Compound, Symmetry, Method, Remark, Highest zone-center phonon [cm⁻¹]
TaW6Cu, P4/mmm, SevenNet-0 (machine-learned potential), without LO-TO splitting, 184
Mn4AuC2As, P-6m2, PET-OMat-S (machine-learned potential), without LO-TO splitting, 577
Fe3SnS2, P6_3/mmc, rVV10, without LO-TO splitting, 344
Ta4Ru2NiAl9, P4mm, hybrid DFT (HSE06), without LO-TO splitting, 391